Simulation summary

crystal  system  functional  remark  BE(Ti 2p3/2) relative to the Fermi edge with single-line experimental calibration [eV]
clean TiN(100) slab  surface Ti atom (bonded to 5 N, and to F of the adsorbate; 0.1 Å below the adsorbate-free surface's top heavy atom) beside intact adsorbed CF3, 0.86 nm⁻² coverage  r2SCAN ΔSCF on r2SCAN+rVV10 geometries  its lab check passed, but had no case like this; its calibration, in a metal, may not carry over  454.98